DFT results

| formula | symmetry | functional | remark | magnetic moment [μB/atom] |
|---|---|---|---|---|
| NiTiB₆N₆F₆ | P312, #149 | r2SCAN+rVV10 | the magnetic order is undecided | 0.10 |
| Ba2Ti2Te5 | P-1 | r2SCAN meta-GGA | the magnetic order is undecided | 0.22 |